Formula & Symmetry & Theory & Mean distance from the Cu site to its 6 nearest neighbours [Å] \\
\hline
K3MgCuBiO6 & C2 & HSE06 & 2.197 \\